| Compound | Space group | System | Theory | Remark | Emission width at 0 K (electron capture at charge -2) [eV] |
|---|---|---|---|---|---|
| monoclinic hafnium oxide | P2<sub>1</sub>/c | (C<sub>O</sub> + H<sub>i</sub>) complex, on the O site with 4 Hf neighbours at a mean 2.20 Å, net spin 1 μB at charge -2 and 0 μB at charge -3 | HISS | one charge is never the lowest (negative U); the pair isn't bound at some charges; such values missed their lab check | 0.51 |